Computed values

| Formula | Symmetry | System | Functional | Remark | Result |
|---|---|---|---|---|---|
| cinnabar-type HgSe | P3221 | biaxially strained by -1.5% in the (11-20) plane | PBEsol+D3(BJ) | - | energy relative to the unstrained cell 2.995 meV/atom; mean in-plane stress, positive in tension -1.246 GPa |
| Ca2P | I41/amd | - | PBEsol | - | resistivity times mean free path, ρλ (along c) 33.05 10⁻¹⁶ Ω m² |
| MnC4 | Pnnm | in the unit cell of MnB4 | r2SCAN | doubtful | density of states within about 0.2 eV of the Fermi level 0.266 states/eV per atom; spin polarisation near the Fermi level -12.44 %; largest spin moment on one atom 1.823 μB |
| SrCa2N2 | P-3m1 | - | r²SCAN+SOC | - | mean electron effective mass 0.28 m_e |
| BiGaF6 | R-3 | biaxially strained by +0.5% in the (11-20) plane | PBEsol | - | volume 15.4 Å³/atom |
| ordered BeHg0.5Zn0.5Se2 | Cm | shear strain of +1.8% between the [100] and [010] directions | HISS | - | computed band gap 2.45 eV |
| Zr4Si2CN | P-3m1 | - | LDA | - | volume 15.2 Å³/atom |
| YPd2Zn | Fm-3m | - | HSE06 | - | volume 18.0 Å³/atom |
| Ru2CuNi | Pmm2 | in the unit cell of Ru2PtNi | MS1 | - | density of states within about 0.2 eV of the Fermi level 0.965 states/eV per atom; mean Fermi velocity 3.281 10⁵ m/s |
| InBAl3Sb5 | Imm2 | - | PBEsol | - | lowest optical phonon at the zone centre (negative if imaginary) 33.08 cm⁻¹ |
| In | P63/mmc | input structure in space group P63/mmc | sX-LDA | doubtful: the k-mesh, or the interpolation on it, may be too coarse | density of states within about 0.2 eV of the Fermi level 0.417 states/eV per atom |
| CsScCdF6 | P312 | - | PBEsol | - | mean electron effective mass 0.69 m_e |